Simulation summary

Calculations on a substitutional S on the site of a threefold N with three Ga neighbours, near an interface of SiO₂ on polar GaN (1.1 Å into the GaN from interface 2, the N face, (000-1), of GaN against SiO2) with r²SCAN (remark: one site in one model; not checked against measurements) yield a passivation reaction energy (negative if exothermic) exchanging atoms with orthorhombic S8 and N2 molecules (Fermi level at mid-gap of GaN) of -1.36 eV.

With HISS, we obtain for an N dangling bond (backed by two Al and one Ga) with S in place of the N near the interface of SiO2 on the polar faces of Al0.25Ga0.75N (1.0 Å into the Al0.25Ga0.75N from interface 2, the N face, (000-1), of Al0.25Ga0.75N against SiO2) (remark: one site in one model; not checked against measurements) a passivation reaction energy (negative if exothermic) exchanging atoms with orthorhombic S8 and N2 molecules (Fermi level at mid-gap of Al0.25Ga0.75N) of -1.17 eV.